First-principles data

1. LiMoO3 in Imm2: PBEsol theoretical band-gap energy 0.00 eV